{"formula": "trigonal LaCuGa", "sg": "P31m, #157", "xc": "r²SCAN+SOC", "electronic density of states near the Fermi level (within about 0.4 eV) [states/eV per atom]": 0.539}
{"formula": "tetragonal CoPtPdCu", "sg": "P4mm, #99", "case": "substitutional iron on the cobalt site, 1/8 substitution", "xc": "SOGGA11", "electronic density of states near the Fermi level (within about 0.4 eV) [states/eV per atom]": 0.930, "near-E_F spin polarization [%]": -46.18, "M_tot per cell [Bohr magnetons]": 20.92, "highest spin magnetic moment among all atomic sites [Bohr magnetons]": 3.031}
{"formula": "tetragonal Mg2ScZn", "sg": "P4mm, #99", "xc": "HSE06", "theoretical electronic band gap [eV]": 0.00}
{"formula": "orthorhombic La2Rh4AgAs3", "sg": "C222, #21", "case": "substitutional copper on the rhodium site (site 2 of 3), 1/12 substitution", "xc": "r2SCAN", "electronic density of states near the Fermi level (within about 0.4 eV) [states/eV per atom]": 0.528}
{"formula": "scheelite-type strontium molybdate(VI)", "sg": "I41/a, #88", "xc": "AM05", "theoretical maximum bandgap in the neighbourhood of the Fermi energy [eV]": 3.766, "theoretical ε(lowest unoccupied) − ε(highest occupied) [eV]": 3.766}
{"formula": "cubic Sc8MgZn3Ga4", "sg": "Pm-3m, #221", "xc": "PET-OMat-S (machine-learned potential)", "bulk elastic modulus [GPa]": 73}
{"formula": "tetragonal Sr5Au4Ge", "sg": "P4/mmm, #123", "case": "substitutional lanthanum on the strontium site (site 3 of 3), 1/20 substitution", "xc": "rMS-RPBEl", "electronic density of states near the Fermi level (within about 0.4 eV) [states/eV per atom]": 0.570}
{"formula": "HfAs", "sg": "Cmcm", "case": "(010) surface, 9.7 Å film", "xc": "PBEsol", "electronic density of states near the Fermi level (within about 0.2 eV) [states/eV per atom]": 0.627}
{"formula": "orthorhombic Zr2Zn3Ga3", "sg": "Pmmm, #47", "case": "neutral vacant zinc site (site 1 of 3), 32-atom host supercell", "xc": "r²SCAN+SOC", "electronic density of states near the Fermi level (within about 0.4 eV) [states/eV per atom]": 0.301}
{"formula": "triclinic SnSiGe2", "sg": "P1, #1", "xc": "SCAN", "theoretical maximum bandgap in the neighbourhood of the Fermi energy [eV]": 0.254, "theoretical ε(lowest unoccupied) − ε(highest occupied) [eV]": 0.254}
{"formula": "orthorhombic CaMgGe", "sg": "Pnma, #62", "case": "(1 0 0) facet, film thickness 7.4 Å", "xc": "HSE06", "conduction band minimum below the vacuum level [eV]": 1.91}
{"formula": "monoclinic Cs2I3Br", "sg": "Cm, #8", "xc": "r2SCAN", "G_VRH [GPa]": 2.56, "modulus of elasticity (Hill average) [GPa]": 6.98, "Hill-averaged Poisson ratio": 0.361, "longitudinal wave speed c_L in a polycrystal [km s⁻¹]": 1.802, "transverse sound velocity v_t of the polycrystalline aggregate [km s⁻¹]": 0.840, "Debye temperature derived from elastic moduli [K]": 73.87}